NiPt (No. 2) / r2SCAN / stiffness coefficient c11: 356 GPa / stiffness coefficient c12: 170 GPa / stiffness coefficient c13: 145 GPa / stiffness coefficient c22: 349 GPa / stiffness coefficient c23: 141 GPa / stiffness coefficient c33: 362 GPa
maricite sodium manganese(II) phosphate / r2SCAN+U / stiffness coefficient c11: 173 GPa / stiffness coefficient c12: 58.7 GPa / stiffness coefficient c13: 71.4 GPa / stiffness coefficient c22: 156 GPa / stiffness coefficient c23: 51.6 GPa / stiffness coefficient c33: 155 GPa